H interstitial defect in amorphous InGaZnO₄, cooling rate = 3 K/ps (q = -1, hydroxyl site: O coordinated by Ga (1.90 Å), Zn (2.03 Å), Zn (2.15 Å), next O 1.54 Å away from H) was studied in r²SCAN (remark: a learned potential made the glass; this method's wavenumbers just missed their lab check), where its harmonic wavenumber of the O–H stretching mode equals 2582 1/cm, its bond length d(O-H) equals 1.022 Å and its net charge on H by Bader partitioning equals 0.61 e.